DFT results

crystal, functional, dimensionless Fröhlich hole–phonon coupling constant, binding energy of the hole polaron [meV], polaron-renormalised hole mass [mₑ], average energy of the polar longitudinal-optic modes [meV]
orthorhombic perovskite TbRhO3, DFT-r2SCAN, 1.54, 70, 2.6, 44